Computed values

HSE06 hybrid DFT predicts that thortveitite (scandium disilicate) (space group C2/m) has a computed direct band gap of 6.509 eV.
PBE+D3(BJ) predicts that Bi1 Cl4 Cu1 (space group C2/m) has a computed direct band gap of 0.684 eV.
HSEsol predicts that I2 Li4 Se2 Sr1 (space group P4/mmm) (uniaxially strained by +1% along [110]) has a computed direct band gap of 2.987 eV.
B3LYP predicts that Al1 In1 N6 Sc2 Y2 (space group P2/m) has a computed direct band gap of 2.427 eV.